First-principles data

## cubic Sr₆SnSiNF (F-43m, No. 216)
DFT-r2SCAN results
ρ: 4.261 g/cm³
mean nearest-neighbour distance: 2.748 Å
a-axis lattice constant: 10.32 Å
Sr-site bond length averaged over the 2 nearest neighbours: 2.581 Å

## tetragonal CuAsSe₄ (I-4, No. 82)
DFT-PBEsol results
ρ: 5.232 g/cm³
mean nearest-neighbour distance: 2.375 Å
a-axis lattice constant: 6.822 Å
shortest interatomic distance involving Cu: 2.366 Å

## tetragonal Zr₂HgGa (P4/mmm, No. 123)
DFT-r2SCAN results
ρ: 9.480 g/cm³
mean nearest-neighbour distance: 2.952 Å
a-axis lattice constant: 3.064 Å
c-axis length: 8.450 Å
Ga-site bond length averaged over the 12 nearest neighbours: 2.964 Å

## tetragonal Mg₂InO₄ (I4/mmm, No. 139)
DFT-r2SCAN results
ρ: 4.157 g/cm³
mean nearest-neighbour distance: 1.939 Å
a-axis lattice constant: 4.086 Å
c-axis length: 10.88 Å
In-site bond length averaged over the 6 nearest neighbours: 2.072 Å

## cubic Ti₄Nb₄Ta₄CoCu₃ (P-43m, No. 215)
DFT-r2SCAN results
ρ: 9.957 g/cm³
mean nearest-neighbour distance: 2.733 Å
a-axis lattice constant: 6.351 Å
Ta-site bond length averaged over the 8 nearest neighbours: 2.750 Å

## triclinic ZnIn₃AsTe₄ (P1, No. 1), P1 ordering, 44% unlike pairs
DFT-HSE06 results
ρ: 5.557 g/cm³
mean nearest-neighbour distance: 2.650 Å
a-axis lattice constant: 7.581 Å
lattice parameter b: 7.588 Å
c-axis length: 11.60 Å

## hexagonal Hf₄PbC₂As (P-6m2, No. 187)
DFT-r2SCAN results
ρ: 12.60 g/cm³
mean nearest-neighbour distance: 2.454 Å
a-axis lattice constant: 3.396 Å
c-axis length: 13.46 Å
Pb-site bond length averaged over the 12 nearest neighbours: 3.265 Å

## orthorhombic LaFeO₃ (Imma, No. 74)
DFT-r2SCAN results
ρ: 6.596 g/cm³
mean nearest-neighbour distance: 2.082 Å
a-axis lattice constant: 5.538 Å
lattice parameter b: 7.872 Å
c-axis length: 5.608 Å
shortest interatomic distance involving Fe: 2.006 Å
experiment: LaFeO3 (orthorhombic perovskite, Pbnm, Pnma): density = 6.705 g/cm³ (powder, XRD Rietveld refinement)

## orthorhombic Co₃PtPdNi₇ (Fmmm, No. 69)
DFT-PBEsol results
ρ: 10.95 g/cm³
mean nearest-neighbour distance: 2.482 Å
a-axis lattice constant: 7.129 Å
lattice parameter b: 7.135 Å
c-axis length: 21.21 Å
Co-site bond length averaged over the 12 nearest neighbours: 2.515 Å

## cubic perovskite CsPbI₃
DFT-r2SCAN results
ρ: 4.679 g/cm³
mean nearest-neighbour distance: 3.437 Å
a-axis lattice constant: 6.348 Å
I-site bond length averaged over the 2 nearest neighbours: 3.174 Å
experiment: a = 6.289 Å (cubic perovskite)

## tetragonal Zr₂InGe (P4/mmm, No. 123)
DFT-PBEsol results
ρ: 7.773 g/cm³
mean nearest-neighbour distance: 2.933 Å
a-axis lattice constant: 3.093 Å
c-axis length: 8.261 Å
Zr-site bond length averaged over the 12 nearest neighbours: 3.038 Å

## rhombohedral CrFe₅Pd (R3m, No. 160)
DFT-PBEsol results
ρ: 9.200 g/cm³
mean nearest-neighbour distance: 2.452 Å
a-axis lattice constant: 2.519 Å
c-axis length: 43.14 Å
Pd-site bond length averaged over the 12 nearest neighbours: 2.587 Å